CdZnSnGeO$_6$ (#146)
functional: HSE06
remark: doubtful: it includes the strain energy of another functional's geometry
enthalpy of mixing ΔH$_{mix}$ from the R3 end members CdZnSn$_2$O$_6$ and CdZnGe$_2$O$_6$: 15.11 meV per atom